* LaIrH6 in R-3m, No. 166: GGA-PBEsol static relative permittivity 28
* PtIr2CuAl4 in P4mm, No. 99: GGA-PBEsol average volume per atom 13 Å³ per atom
* TiFeIrZn in F-43m, No. 216: DFT-LDA (remark: without LO-TO splitting) ω_max(Γ) 253 1/cm
* BaSrPb2Br8 in P-1, No. 2: vdW-DF2 (remark: doubtful) me* 0.63 m_0
* NbMo3Pd8 in C2/m, No. 12: AM05 calculated E_gap 0.0 eV
* Mn2YBiO6 in R3, No. 146: DFT-LDA net magnetization 0.8 μB per atom
* MnGaAl in P42/mmc, No. 131: HSE12s N(E) within ~0.2 eV of EF 0.377 states/eV per atom, electron spin polarization in an energy window around EF -7.57 %, largest local spin magnetic moment μ_spin 4.091 μB
* Ti2Co3Al in R-3m, No. 166: HSE06 hybrid DFT bulk modulus B 189 GPa
* BTaO4 in F-43m, No. 216: HISS+SOC calculated Eg (direct) 7.158 eV
* Pb7C3 in Imm2, No. 44: r2SCAN meta-GGA (remark: without LO-TO splitting) ω_max(Γ) 510 1/cm
* CSi9 in R3m, No. 160: HSE06 hybrid DFT average volume per atom 18 Å³ per atom
* Mg3Cu2 in P-3m1, on the lattice of Mg3Zn2: GGA-PBEsol out-of-plane (c-axis) ρλ product 7.941 10⁻¹⁶ Ω m²
* Zr3SnO8 in P-43m, No. 215: r²SCAN-L calculated E_gap 4.2 eV
* Ruddlesden-Popper barium orthostannate in I4/mmm, No. 139: PBEsol+D3(BJ) orientationally averaged electronic relative permittivity εr,∞ 4.378, static refractive index n(0) averaged over directions 2.092, refractive index difference ne − no 0.026
* Ca2Pt3Si in R-3m, No. 166: GGA-PBEsol min. optical phonon freq. at Γ (imag. as negative) 78.07 1/cm
* In2Ga2PSb3 in Cm, No. 8: r2SCAN meta-GGA minimum first-shell distance around Ga 2.374 Å, longest Ga–neighbour distance in the first coordination sphere 2.687 Å